Calculated properties

Crystal, Case, Functional, d(P–Si) at the TS (bond formed) [Å], "R(H-H) in the transition-state geometry, new bond [Å]", d(P–H) at the TS (bond cleaved) [Å], d(Si–H) at the TS (bond cleaved) [Å], "ν_i(TS), lower bound [cm^-1]"
hydrogen-passivated silicon (001) 2×1 surface at −3.0% strain parallel to the surface, "reaction PH3(g) + H* → PH2* + H2(g) (exchange with a surface group; the two bonds swap partners) at a surface Si atom, 2.22 nm² surface cell", r²SCAN+rVV10, 2.36, 1.25, 1.54, 1.78, 1387